Calculated properties

polar orthorhombic (Pca21) Hf0.5Zr0.5O2 with Ge on 3.12% of the cation sites and uncompensated vacancies on 3.12% of the O sites, stress-free, one quasi-random Zr16Hf15GeO62 cell, single domain, axis 1 the long one and 3 along the polarization as counted from fluorite | r2SCAN+rVV10 (remark: not checked against measurements) | second-order elastic constant C44 87 GPa | second-order elastic constant C55 86 GPa | second-order elastic constant C66 118 GPa
tetragonal SrAg2Si2 (I4/mmm), orientation-averaged, single crystal, diffuse surface scattering (p = 0) | r2SCAN + a Boltzmann size-effect model (remark: not checked against measurements; its bulk resistivity comes from a calculation that missed its lab check) | film resistivity ρ at t = 5 nm, T = 295 K 24.8 uOhm cm | film resistivity ρ at t = 10 nm, T = 295 K 17.9 uOhm cm | film resistivity ρ at t = 20 nm, T = 295 K 14.1 uOhm cm | film resistivity ρ at t = 50 nm, T = 295 K 11.8 uOhm cm
gas-phase reaction Nb(OtBu)5 + NH3 → Nb(NH2)(OtBu)4 + tBuOH | transition-state theory on r2SCAN-D4//PBE0-D3(BJ) (remark: not checked against measurements; the saddle lies below the separated products; the barrier from the reactants' complex may be much higher) | log10 of the rate per molecule in s⁻¹ at a co-reactant partial pressure of 100 Pa and 200 °C -0.4 | log10 of the rate per molecule in s⁻¹ at a co-reactant partial pressure of 100 Pa and 300 °C -0.1 | log10 of the rate per molecule in s⁻¹ at a co-reactant partial pressure of 100 Pa and 400 °C 0.1
gas-phase dissociation BCl2(Me-amd) → BCl2 + Me-amd, Me-amd: N,N'-dimethylacetamidinato | B2GP-PLYP-D3(BJ)//ωB97X-D3(BJ) (remark: not checked against measurements) | bond dissociation energy at 0 K 5.41 eV
cubic germanium (Fd-3m), Sb_Ge at a Lomer edge dislocation, Burgers vector 1/2⟨110⟩, line along ⟨110⟩, glide plane (001), core structure: 5/7 ring, one defect per 16.1 Å of line | dielectric-dependent r2SCAN hybrid on r2SCAN geometries (remark: the same calculation in r2SCAN missed its lab check in Si; an electronic state is unsure; the crystal between the cell's cores is strongly sheared) | binding energy to the dislocation in charge state +1 (positive = attractive) 0.41 eV
antiparallel bilayer of ZrS2 on GaSe midway between AbbA BaC and AbbA CbA stacking, site order bottom to top, uppercase = anion, coherently strained layers | rev-vdW-DF2 (remark: not checked against measurements; sensitive to the choice of valence shells) | ΔE vs. AbbA BaC stacking 5.50 meV per unit cell | interlayer distance between facing atomic planes 3.186 Å
gaseous Sb(CF3), name: (trifluoromethyl)antimony | r2SCAN-D4//ωB97X-D3(BJ) (remark: not checked against measurements) | vertical ionization energy 9.14 eV | adiabatic IE 9.04 eV | EA (vertical) 1.67 eV | electron affinity (adiabatic) 1.79 eV | vertical electron detachment energy of the anion 1.84 eV
the transition state of the gas-phase reaction HN(CH3)2 + Si(OCH3)(OSiH3)3 → CH3OH + Si(OSiH3)3(N(CH3)2), singlet path, step 1 of 2; second reactant: a molecular model of a methoxy group; surface modeled: silica | ωB97X-D3(BJ) | Si–N distance (bond formed in the reaction) 1.88 Å | Si-N MBO (bond formed on reaction) 0.79
dissociative attachment process e + SbH2I → I + SbH2⁻ in the gas phase | B2GP-PLYP-D3(BJ)//ωB97X-D3(BJ) (remark: not checked against measurements) | reaction threshold energy from thermochemistry at 0 K 0.86 eV
Dy2O3 (Ia-3), interstitial Cl | r2SCAN with HSE06 band edges (remark: a lower state may be missing; the guest may have taken a host atom's site; a charge may not be stable; the host's gap may be too narrow; the carriers probably lie mostly on the host's atoms; 4f levels left out) | charge-state transition level (+1/0) referenced to the VBM 1.39 eV | charge-state transition level (+1/0) under the CBM 4.06 eV | charge-state transition level (0/-1) referenced to the VBM 1.59 eV | charge-state transition level (0/-1) under the CBM 3.86 eV
amorphous InGaZnO4, Ga atom (bonded to 4 O; to 5 O without the defect; 2.84 Å from the defect) at interstitial H (charge +1; as a hydroxyl; nearest metals Zn at 2.2 Å, Zn at 2.4 Å, In at 2.5 Å, Ga at 2.7 Å and Ga at 2.8 Å) | LAK on r2SCAN geometries (remark: such values missed their lab check; a learned potential made the glass) | ⁷¹Ga C_Q 22.9 MHz
HCN(ads) → CN(ads) + H(ads) on TiN(100) with mixed N/Ti termination | harmonic transition-state theory on rev-vdW-DF2 (remark: this method missed its lab check on barriers) | log₁₀ of the forward rate constant kf (s⁻¹) at 200 °C 6.9 | log₁₀ of the forward rate constant kf (s⁻¹) at 300 °C 8.2 | log₁₀ of the forward rate constant kf (s⁻¹) at 400 °C 9.1 | log10 kb (s⁻¹ per site, unit coverages) at 300 °C 6.7 | log10 of the probability of reaction per surface impingement from the gas at 300 °C -2.9
tetragonal Zr2Au (I4/mmm), r2SCAN-relaxed structure | r2SCAN + Boltzmann transport with a constant relaxation time (remark: this method missed its lab check on Hall coefficients for a constant mean free path; the lattice has imaginary phonons at 295 K in one or more functionals) | ordinary RH (B ∥ a, B → 0, 295 K) 7.39 ×10⁻¹⁰ m³/C | normal Hall coefficient at 295 K in a weak magnetic field parallel to c (negative for n-type conduction) 1.37 ×10⁻¹⁰ m³/C | ordinary Hall coefficient R0 in the weak-field limit at 295 K, averaged over directions (negative for electron-like carriers) 5.38 ×10⁻¹⁰ m³/C
vacuum-separated HfO2 (110) slab containing 6 cation planes and constructed from the tetragonal structure (space group P42/nmc), reference cell for hkl: 3.6 × 3.6 × 5.2 Å, O → NH substitutions per face: 2 per 26 Å² | r2SCAN+rVV10 (remark: not checked against measurements; it may have no barrier to the lower form; sensitive to the arrangement of H; only metastable) | absolute difference in E_vac between the top and bottom surfaces 0.00 eV
bare tungsten(110), reaction Mo(NMe2)4 → C8H23MoN4* + H* (by C-H scission; Mo(NMe2)4 = tetrakis(dimethylamido)molybdenum) at a full inhibitor layer of (dimethylamino)trimethylsilane (bound by SiMe3(NMe2) → SiC5H14N* + ½ H2; 2.0 per nm²), 1.48 nm² of surface per supercell | optB88-vdW//r2SCAN+rVV10 (remark: not checked against measurements; an unconfirmed saddle) | apparent activation energy relative to the separated reactants 0.81 eV | energy barrier with respect to the adsorbed state 1.61 eV | transition-state energy difference between the inhibited and uninhibited surfaces (inhibited − uninhibited, each at its best site) 4.45 eV
solid HgI2, molecular crystal, space group Cmc21, 2 formula units per primitive cell | r2SCAN+rVV10//rev-vdW-DF2 (remark: the same calculation in rev-vdW-DF2 missed its lab check on differences between like compounds) | static-lattice sublimation energy 89.9 kJ/mol | Δ_subH at 298 K 86.3 kJ/mol
gaseous AlH2(NEt2), name: (diethylamido)dihydridoaluminium | ωB97M-V//ωB97X-D3(BJ) (remark: the ion is at best metastable) | Al 3p contribution to the orbital occupied by the extra electron at the optimized anion geometry 67 % | Al 3s contribution to the orbital occupied by the extra electron at the optimized anion geometry 12 % | N 2p contribution to the orbital occupied by the extra electron at the optimized anion geometry 8 % | H 1s contribution to the orbital occupied by the extra electron at the optimized anion geometry 7 % | portion of the geometry-optimised anion's extra-electron orbital falling outside the shells occupied in the free atoms 6 % | RMS radius of the excess-electron orbital in the relaxed anion 2.5 Å
the gas-phase dissociative electron attachment e⁻ + VO(OH)3 → V(OH)3 + O⁻ | CCSD(T)//ωB97X-D3(BJ) (remark: not checked against measurements; some of this molecule's thresholds have a large triples correction) | reaction threshold energy from thermochemistry at 0 K 5.14 eV
gas-phase reaction SiH2Cl2 → SiHCl + HCl | transition-state theory on r2SCAN-D4//PBE0-D3(BJ) (remark: not checked against measurements; the saddle lies below the separated products) | log10 of the high-pressure-limit unimolecular rate constant k∞ in s⁻¹ at 200 °C -16.7 | log10 of the high-pressure-limit unimolecular rate constant k∞ in s⁻¹ at 300 °C -11.2 | log10 of the high-pressure-limit unimolecular rate constant k∞ in s⁻¹ at 400 °C -7.4
reaction Nb(Cp)* → Nb(cyclo[CCHCHCHCH])* + H* on Si-terminated NbSi2(10-12) | rev-vdW-DF2 (remark: this method puts whole depositions too far uphill) | ΔE of reaction with adsorbates at infinite separation 0.16 eV
Ruddlesden-Popper phase Ba2HfO4, (001) layer biaxially strained by 0%, I4/mmm space group | r2SCAN+rVV10 (remark: not checked against measurements) | Hf effective coordination number 6 | largest Hf displacement magnitude u_max from ideal positions 0.00 Å | largest O displacement magnitude u_max from ideal positions 0.02 Å
L12 TiPd3, r2SCAN-relaxed structure | r2SCAN + spin-orbit coupling | ρ₀ × λ, isotropic constant electron mean free path 31.8 ×10⁻¹⁶ Ω m²
oxygen vacancy near the interface between nitrided SiO2 and the polar faces of 4H-SiC, SiO2/C-face 4H-SiC(000-1) after nitridation, within the amorphous SiO2 layer 3.4 Å from interface 2, bonded neighbors of the site: 2 Si | TASK (remark: one site in one model; shallow levels aren't counted) | energetically favoured defect charge q throughout the energy gap of 4H-SiC 0.00 e
amorphous oxide with a metal composition of In:Ga:Zn = 5:1:3, Zn atom (bonded to 4 O at 1.96 to 2.07 Å), quenched, defect-free, sample ID 3 | HSE06 on r2SCAN geometries (remark: such values missed their lab check; a learned potential made the glass) | ⁶⁷Zn quadrupolar coupling constant C_Q 11.8 MHz
gas-phase reaction e + PbOF2 → PbOF + F⁺ + 2e | r2SCAN-D4//ωB97X-D3(BJ) (remark: not checked against measurements) | reaction threshold energy from thermochemistry at 0 K 19.83 eV
Ir(Me-amd)(CO)2 adsorbed on Al/Ir-terminated IrAl(110), Me-amd: N,N'-dimethylacetamidinate | rev-vdW-DF2 (remark: this method missed its lab check on binding energies) | ΔG_ads (harmonic approximation, 200 °C, 10 Pa) -1.34 eV | ΔG_ads (harmonic approximation, 300 °C, 10 Pa) -1.00 eV | ΔG_ads (harmonic approximation, 400 °C, 10 Pa) -0.65 eV
gas-phase ion-pair formation e⁻ + ZnMe(OH) → ZnMe⁺ + OH⁻ + e⁻ | CCSD(T)//ωB97X-D3(BJ) (remark: not checked against measurements) | reaction threshold energy from thermochemistry at 0 K 9.96 eV
Ti-substituted Pca2₁ Hf0.5Zr0.5O2, 25% of cation sites, zero external stress, random alloy modelled by one Hf12Zr12Ti8O64 SQS | HSE06 on r2SCAN+rVV10 geometries (remark: not checked against measurements) | computed energy band gap (counting any defect levels) 4.34 eV
rutile tin(IV) oxide (P4_2/mnm), v_Sn center, charge -2, spin 1, about Ci symmetry, nucleus: O with 2 Sn at 2.07 to 2.10 Å, with the most spin, mean of 2 alike | HSE06 (remark: this charge is never the stable one) | PAW-sphere p spin population of the atom 0.726 electrons
(101) surface of α-cristobalite SiO2 with 4.9 Q³ silanols/nm², band of the O-H stretch of hydrogen-bonded OH bonded to Si (the lower in wavenumber of 2 such; one mode per cell) at the reacting site after the step O-SiH3* + H2O → O-SiH2(OH)* + H2 (earlier: SiH3(NiPr2) binds at O-H and loses NiPr2 as HNiPr2), computational cell 1.6 nm² in area | PBEsol (remark: not checked against measurements; the product may have lower forms; rough, from few k-points) | in-plane infrared intensity Ix + Iy per cell 1500 km/mol
a-Co35Al65, melt-quench model, fixed atomic positions | LDA + Kubo-Greenwood on PBEsol geometries (remark: the same calculation in r2SCAN missed its lab check on glasses; a learned potential made the glass) | residual (temperature-independent) part of the resistivity 195 uOhm cm
C (Fd-3m), Ag on C's site, neutral, 3 unpaired electrons, 1e20 defects/cm³, 300 K, relaxation-time approximation | PBEsol (partly with r2SCAN force constants) + T-matrix and Boltzmann transport (remark: the same calculation in r2SCAN missed its lab check; leaves out scattering by the defect's spin or reorientation; from a small supercell, whose images affect the defect strongly) | 50% accumulation frequency of the lattice thermal conductivity 12 THz | phonon mean free path at 50% cumulative thermal conductivity 170 nm